Simulation summary

We ran DFT-r2SCAN on SrSnV2O8 [P-3m1, No. 164] and found that its electric field gradient Vzz at Sr is -10.5 ×10²¹ V/m², its quadrupole asymmetry parameter for strontium is 0.00, its Sr quadrupolar coupling constant CQ (absolute value) is 77.4 MHz, its highest NQR transition frequency for Sr is 12.9 MHz, its electric field gradient Vzz at Sn is -5.31 ×10²¹ V/m² and its quadrupole asymmetry parameter for tin is 0.00.

We ran r²SCAN+rVV10 on YMnTe3 [P21/m, No. 11] and found that its fractional change in magnetic moment per fractional change in volume is 0.49 and its modulus of hydrostatic compression is 50.6 GPa.